{"formula": "Sr5Sb3F", "sg": "I4/mcm", "xc": "r²SCAN+rVV10", "mean Bader charge (Sr) [e]": 1.41, "mean Bader charge (Sb) [e]": -2.05, "mean Bader charge (F) [e]": -0.91}
{"formula": "orthorhombic Si3 Sr1 Y1", "sg": "#63", "xc": "r2SCAN meta-GGA", "mean Bader charge (Sr) [e]": 1.20, "mean Bader charge (Y) [e]": 1.63, "mean Bader charge (Si) [e]": -0.94}
{"formula": "orthorhombic Ca2 Ga4 Pt5", "sg": "#69", "xc": "r2SCAN meta-GGA", "mean Bader charge (Ca) [e]": 1.48, "mean Bader charge (Pt) [e]": -1.00, "mean Bader charge (Ga) [e]": 0.51}
{"formula": "rhombohedral B2 O6 Pb1 Ra1", "sg": "#148", "xc": "r2SCAN meta-GGA", "mean Bader charge (Ra) [e]": 1.73, "mean Bader charge (Pb) [e]": 2.27, "mean Bader charge (B) [e]": 2.41, "mean Bader charge (O) [e]": -1.47}
{"formula": "monoclinic Al3 Mo2 V4", "sg": "#12", "xc": "r2SCAN meta-GGA", "mean Bader charge (V) [e]": 0.25, "mean Bader charge (Mo) [e]": -1.12, "mean Bader charge (Al) [e]": 0.41}
{"formula": "trigonal Ba3 O9 Y1 Zr2", "sg": "#164", "xc": "r2SCAN meta-GGA", "mean Bader charge (Ba) [e]": 1.59, "mean Bader charge (Y) [e]": 2.20, "mean Bader charge (Zr) [e]": 2.64, "mean Bader charge (O) [e]": -1.36}
{"formula": "orthorhombic Cu3 Sn5 Sr2", "sg": "#72", "xc": "r2SCAN meta-GGA", "mean Bader charge (Sr) [e]": 1.39, "mean Bader charge (Cu) [e]": -0.38, "mean Bader charge (Sn) [e]": -0.33}
{"formula": "monoclinic Ca2 Mg1 Mo1 O6", "sg": "#14", "xc": "r2SCAN meta-GGA", "mean Bader charge (Ca) [e]": 1.61, "mean Bader charge (Mg) [e]": 1.76, "mean Bader charge (Mo) [e]": 2.87, "mean Bader charge (O) [e]": -1.31}
{"formula": "orthorhombic As2 Cr1 Mo1", "sg": "#44", "xc": "r2SCAN meta-GGA", "mean Bader charge (Mo) [e]": 0.66, "mean Bader charge (Cr) [e]": 0.90, "mean Bader charge (As) [e]": -0.78}
{"formula": "Mg2Ir3Sn2", "sg": "R-3m", "xc": "r2SCAN meta-GGA", "mean Bader charge (Mg) [e]": 1.59, "mean Bader charge (Ir) [e]": -1.53, "mean Bader charge (Sn) [e]": 0.71}
{"formula": "monoclinic As1 Hg1 P1", "sg": "#8", "xc": "r²SCAN+rVV10", "mean Bader charge (Hg) [e]": 0.15, "mean Bader charge (As) [e]": 0.08, "mean Bader charge (P) [e]": -0.23}
{"formula": "monoclinic Br6 Ga1 Tl5", "sg": "#12", "xc": "r²SCAN+rVV10", "mean Bader charge (Tl) [e]": 0.67, "mean Bader charge (Ga) [e]": 0.67, "mean Bader charge (Br) [e]": -0.67}
{"formula": "orthorhombic Au1 Cu1 In2 S4", "sg": "#42", "xc": "r2SCAN meta-GGA", "mean Bader charge (Cu) [e]": 0.54, "mean Bader charge (Au) [e]": 0.09, "mean Bader charge (In) [e]": 1.32, "mean Bader charge (S) [e]": -0.82}
{"formula": "tetragonal Co4 Mg1 Si6", "sg": "#121", "xc": "r2SCAN meta-GGA", "mean Bader charge (Mg) [e]": 1.64, "mean Bader charge (Co) [e]": -1.00, "mean Bader charge (Si) [e]": 0.39}
{"formula": "monoclinic Fe1 O4 Ru1", "sg": "#14", "xc": "r²SCAN+U", "mean Bader charge (Fe) [e]": 1.97, "mean Bader charge (Ru) [e]": 2.17, "mean Bader charge (O) [e]": -1.03}
{"formula": "cubic Cs2NaCmBr6", "sg": "#225", "xc": "r²SCAN+rVV10", "mean Bader charge (Cs) [e]": 0.88, "mean Bader charge (Na) [e]": 0.87, "mean Bader charge (Cm) [e]": 1.92, "mean Bader charge (Br) [e]": -0.76}
{"formula": "monoclinic Ba2 Np1 O6 Tl1", "sg": "#12", "xc": "r2SCAN meta-GGA", "mean Bader charge (Tl) [e]": 0.76, "mean Bader charge (Ba) [e]": 1.62, "mean Bader charge (Np) [e]": 2.86, "mean Bader charge (O) [e]": -1.14}
{"formula": "monoclinic Al2 Cu4 Sr3", "sg": "#12", "xc": "r2SCAN meta-GGA", "mean Bader charge (Sr) [e]": 1.28, "mean Bader charge (Cu) [e]": -1.19, "mean Bader charge (Al) [e]": 0.47}
{"formula": "rhombohedral Ag2 Cl6 Rb1 Y1", "sg": "#146", "xc": "r²SCAN+rVV10", "mean Bader charge (Rb) [e]": 0.88, "mean Bader charge (Ag) [e]": 0.62, "mean Bader charge (Y) [e]": 2.18, "mean Bader charge (Cl) [e]": -0.72}
{"formula": "Y2MgTe4", "sg": "C2/m", "xc": "r²SCAN+rVV10", "mean Bader charge (Y) [e]": 1.85, "mean Bader charge (Mg) [e]": 1.64, "mean Bader charge (Te) [e]": -1.33}
{"formula": "tetragonal Co4 Sc1 Si2", "sg": "#136", "xc": "r2SCAN meta-GGA", "mean Bader charge (Sc) [e]": 1.59, "mean Bader charge (Co) [e]": -0.25, "mean Bader charge (Si) [e]": -0.29}
{"formula": "monoclinic Ag5 Al2", "sg": "#12", "xc": "r2SCAN meta-GGA", "mean Bader charge (Ag) [e]": -0.40, "mean Bader charge (Al) [e]": 0.99}
{"formula": "Ba7B4Se13", "sg": "C2/c", "xc": "r²SCAN+rVV10", "mean Bader charge (Ba) [e]": 1.47, "mean Bader charge (B) [e]": 0.89, "mean Bader charge (Se) [e]": -1.06}
{"formula": "Y3Ir2Al9", "sg": "Immm", "xc": "r2SCAN meta-GGA", "mean Bader charge (Y) [e]": 1.56, "mean Bader charge (Ir) [e]": -4.40, "mean Bader charge (Al) [e]": 0.46}
{"formula": "tetragonal Ge4 La2 Pt3 Y1", "sg": "#115", "xc": "r2SCAN meta-GGA", "mean Bader charge (La) [e]": 1.61, "mean Bader charge (Y) [e]": 1.66, "mean Bader charge (Pt) [e]": -1.31, "mean Bader charge (Ge) [e]": -0.24}
{"formula": "BaMoFeP2", "sg": "I-4m2", "xc": "r2SCAN meta-GGA", "mean Bader charge (Ba) [e]": 1.32, "mean Bader charge (Mo) [e]": 0.70, "mean Bader charge (Fe) [e]": 0.41, "mean Bader charge (P) [e]": -1.21}
{"formula": "rhombohedral Au6 Ba2 Mg1 Si1", "sg": "#166", "xc": "r2SCAN meta-GGA", "mean Bader charge (Ba) [e]": 1.38, "mean Bader charge (Mg) [e]": 1.56, "mean Bader charge (Au) [e]": -0.90, "mean Bader charge (Si) [e]": 1.10}
{"formula": "RhSeCl", "sg": "P3m1", "xc": "r²SCAN+rVV10", "mean Bader charge (Rh) [e]": 0.51, "mean Bader charge (Se) [e]": -0.02, "mean Bader charge (Cl) [e]": -0.49}
{"formula": "Hf2Mn3Si4", "sg": "P21/c", "xc": "r2SCAN meta-GGA", "mean Bader charge (Hf) [e]": 1.45, "mean Bader charge (Mn) [e]": 0.35, "mean Bader charge (Si) [e]": -0.99}
{"formula": "trigonal Rh1 Y2 Zn6", "sg": "#164", "xc": "r2SCAN meta-GGA", "mean Bader charge (Y) [e]": 1.64, "mean Bader charge (Rh) [e]": -1.21, "mean Bader charge (Zn) [e]": -0.35}
{"formula": "tetragonal F8 Hg2 Pb1 Sr1", "sg": "#119", "xc": "r2SCAN meta-GGA", "mean Bader charge (Sr) [e]": 1.73, "mean Bader charge (Pb) [e]": 1.63, "mean Bader charge (Hg) [e]": 1.36, "mean Bader charge (F) [e]": -0.76}
{"formula": "SrMgAu2Si", "sg": "I-4m2", "xc": "r2SCAN meta-GGA", "mean Bader charge (Sr) [e]": 1.43, "mean Bader charge (Mg) [e]": 1.55, "mean Bader charge (Au) [e]": -1.51, "mean Bader charge (Si) [e]": 0.03}